When monoclinic In2Ga3P4As(010) surface (Cm, monoclinic) (film 4.0 angstroms in thickness) is calculated with LDA, the ionization potential is 5.58 eV. We ran MGGAC on the (010) surface of Rb2AuCuTe2 (C2/m) (8.1 Å film) and found that its ionization potential is 3.26 eV. When a substitutional Bi impurity at the Se site in a sheet of Ga2SeS (1/8 substitution) is calculated with r2SCAN (remark: doubtful), the ionization potential is 5.83 eV. We ran LDA on the (010) surface of SrS3 (Aea2) (12.1 Å film) and found that its ionization potential is 5.00 eV. When tetragonal HoSF(100) surface (P4/nmm, tetragonal) (film 5.6 angstroms in thickness) is calculated with r2SCAN (remark: doubtful: the cell isn't fully relaxed), the ionization potential is 5.51 eV. When a freestanding sheet of rhombohedral SrBi2O4 (R-3m, rhombohedral) (2L) is calculated with HSE06+D3, the ionization potential is 4.97 eV. When trigonal LiLuSTe(11-20) surface (P3m1, trigonal) (film 6.1 angstroms in thickness) is calculated with HSE06, the ionization potential is 5.47 eV. We ran HSE06 on scheelite strontium tungstate(101) surface (I41/a, tetragonal) (film 14.8 angstroms in thickness) and found that its ionization potential is 6.94 eV. When a freestanding sheet of monoclinic YHSe2 (P21/m, monoclinic) (2L) is calculated with LDA, the ionization potential is 6.08 eV. We ran r²SCAN+D4 on orthorhombic In2GaAl2As5(010) surface (Imm2, orthorhombic) (film 4.1 angstroms in thickness) and found that its ionization potential is 5.45 eV. We ran r²SCAN-L on monoclinic Mg2Si3O8(110) surface (C2/m, monoclinic) (film 14.2 angstroms in thickness) and found that its ionization potential is 7.26 eV. We ran r2SCAN on a (001) thin film of Mg2ZnO3 (approx. thickness: 13 Å, orientation: {100} (parent cubic basis), substitution: Cd for outermost Zn) and found that its ionization potential is 3.12 eV. We ran EV93 on monoclinic In3GaN2As2(010) surface (Cm, monoclinic) (film 7.7 angstroms in thickness) and found that its ionization potential is 4.59 eV. We ran r2SCAN on the (11-20) surface of SrCuBi (P-6m2) (9.1 Å film) and found that its ionization potential is 3.32 eV. When a (010) thin film of Ga3PAs2 (~10 Å thick ({10-10} of the parent hexagonal lattice)) is calculated with HSE06, the ionization potential is 5.30 eV. We ran HISS+SOC on tetragonal Ga2SnTe(110) surface (I-42d, tetragonal) (film 10.9 angstroms in thickness) and found that its ionization potential is 4.87 eV.